According to transition-state theory on optB88-vdW//r2SCAN+rVV10, the reaction O-H* + BuCHCH2 → O-(BuCHCH2·H)* (BuCHCH2 = 1-hexene) on amorphous SiO2 with 4.1 OH per nm² (1.45 nm² cell, gas at 10 Pa) (remark: r2SCAN+rVV10 missed its lab check on sticking probabilities; a higher saddle may lie on the way; an unconfirmed saddle; an upper limit; from a constrained structure, not a true saddle; one patch of a glass that a learned potential made; the product can fall back, so it assumes a further step that takes 1 s; the slab has a lower form) has a log10 of the net rate per site in s⁻¹, ignoring competing reactions (150 °C) of -6.7, a log10 of the net rate per site in s⁻¹, ignoring competing reactions (250 °C) of -5.5, a log10 of the net rate per site in s⁻¹, ignoring competing reactions (350 °C) of -5.0 and a log10 of the net rate per site in s⁻¹, ignoring competing reactions (450 °C) of -6.1.
According to ωB97M-V//ωB97X-D3(BJ), the gas-phase dissociation TaCl3⁺ → TaCl2 + Cl⁺ (remark: not checked against measurements; a ground state's spin is unsure) has a dissociation energy at 0 K of 10.26 eV.